Task: estimate the RPBE result for Ge4 Pb1 Si2 Sn1 (Cm).
Answer: SnSiGe2–PbSiGe2 mixing energy (Cm endmembers as reference) 3.551 meV/atom